Simulation summary

compound & space group & theory & result \\
\hline
double half-Heusler Ti$_{2}$FeNiSb$_{2}$ & - & r2SCAN & average Bader volume of Ti 10.9 Å³; average Bader volume of Fe 15.3 Å³; average Bader volume of Ni 15.6 Å³; average Bader volume of Sb 24.4 Å³ \\
SrNi$_{3}$(CO$_{3}$)$_{4}$ & #155 & r²SCAN+U & average Bader volume of Sr 15.7 Å³; average Bader volume of Ni 9.0 Å³; average Bader volume of C 2.9 Å³; average Bader volume of O 12.6 Å³ \\
Ag6MgF12 & R-3 & r2SCAN & average Bader volume of Ag 16.8 Å³; average Bader volume of Mg 4.5 Å³; average Bader volume of F 13.5 Å³ \\
Zr$_{2}$Co$_{2}$Zn$_{3}$ & #12 & r2SCAN & average Bader volume of Zr 14.8 Å³; average Bader volume of Co 15.9 Å³; average Bader volume of Zn 15.5 Å³ \\
YSc & #51 & r2SCAN & average Bader volume of Y 26.7 Å³; average Bader volume of Sc 31.0 Å³ \\
PdCuSn$_{2}$ & #164 & r2SCAN & average Bader volume of Pd 19.9 Å³; average Bader volume of Cu 14.4 Å³; average Bader volume of Sn 21.5 Å³ \\
Ba$_{5}$Zn$_{5}$Ga$_{2}$ & #12 & r2SCAN & average Bader volume of Ba 32.5 Å³; average Bader volume of Zn 35.0 Å³; average Bader volume of Ga 29.8 Å³ \\
YIr2Ge2 & P4/nmm & r2SCAN & average Bader volume of Y 15.0 Å³; average Bader volume of Ir 22.4 Å³; average Bader volume of Ge 14.4 Å³ \\
SmFe2Ge2 & I4/mmm & r2SCAN & average Bader volume of Sm 18.1 Å³; average Bader volume of Fe 13.8 Å³; average Bader volume of Ge 20.1 Å³ \\
KO$_{12}$P$_{3}$Zn$_{4}$ & Pccn, orthorhombic & r2SCAN & average Bader volume of K 18.9 Å³; average Bader volume of Zn 11.1 Å³; average Bader volume of P 2.8 Å³; average Bader volume of O 16.5 Å³ \\
NaBaNbSe$_{4}$ & #11 & r²SCAN+rVV10 & average Bader volume of Na 10.4 Å³; average Bader volume of Ba 27.9 Å³; average Bader volume of Nb 15.4 Å³; average Bader volume of Se 39.0 Å³ \\
NbSi & #19 & r2SCAN & average Bader volume of Nb 14.9 Å³; average Bader volume of Si 16.6 Å³ \\